With r²SCAN, we obtain for orthorhombic Ti3Au2NiGaAl2 (Amm2) an energy of formation of -0.54 eV per atom.